First-principles data

compound, symmetry, functional, constant-volume specific heat capacity at 298 K [J/g·K]
CoWO3F2, Cmcm, r²SCAN+U, 0.414
lithium manganese phosphate, Cmcm, r²SCAN+U, 0.761
AlMg₁₄CuO₁₆, Pmmm, r2SCAN meta-GGA, 0.862
petedunnite (ZnCaSi₂O₆), C2/c, r2SCAN meta-GGA, 0.658
BaPb2(CO3)2F2, R-3m, r²SCAN+rVV10, 0.329
K2Hf2O5, Pnna, r2SCAN meta-GGA, 0.357
alpha-sodium metavanadate, C2/c, r2SCAN meta-GGA, 0.769
Sn3PS4F3, R3, r2SCAN meta-GGA, 0.427